Simulation summary

MnSnGeO6 in #102 / r2SCAN+U / root-mean-square displacement of Mn along one axis at 298 K 0.050 Å / root-mean-square displacement of Sn along one axis at 298 K 0.052 Å / root-mean-square displacement of Ge along one axis at 298 K 0.052 Å / root-mean-square displacement of O along one axis at 298 K 0.068 Å